Computed values

DFT (r2SCAN) run on Tc3Mn2C in P4132 finished: shear modulus = 103 GPa, elastic modulus (E) = 269 GPa
r²SCAN+U run on Mg₄MnV₃P₄O₁₇HF₃ in No. 1 finished: B0 = 79 GPa
DFT (r2SCAN) run on Co3Ni3Cu in R-3m (remark: the magnetic order is undecided) finished: site magnetic moment (max.) = 1.99 μB, saturation magnetisation μ_0M_s = 0.00 T, magnitude of the spin polarisation P at the Fermi energy = 0.00 %, E(lowest non-FM order) − E(FM) = 0.0 meV per magnetic atom
DFT (r2SCAN) run on Ti₂AlN₃ in No. 63 finished: net magnetic moment μ = 0.00 Bohr magnetons per atom
DFT (r2SCAN) run on W₂SiO₆ in No. 1, nonmagnetic calculation finished: crystallographic density Dx = 7.66 g/cc, atomization energy per atom = 6.51 eV/atom, electronic density of states at the Fermi level N(EF) = 0.095 per eV per atom
DFT (r2SCAN) run on LaCo6Si6 in R-3m, no spin finished: volume per atom = 13.2 A^3/atom
hybrid DFT (HSE06) run on V₂Mg₄CuO₁₀ in No. 1 finished: E_f = -2.40 eV/atom
r²SCAN+U run on ReTi₂Sr₃O₉ in No. 164 finished: net magnetic moment μ = 0.00 Bohr magnetons per atom
DFT (r2SCAN) run on HfSi2N4 in Pnma finished: volume per atom = 10.8 A^3/atom
hybrid DFT (HSE06) run on Sc3HO2S2 in P3m1 finished: calculated energy band gap = 2.96 eV
r²SCAN+U run on GaInNi₂O₅ in No. 194 finished: net magnetic moment μ = 0.00 Bohr magnetons per atom
DFT (r2SCAN) run on Mg₃B₆C₈ in No. 4 finished: calculated lowest direct bandgap = 1.13 eV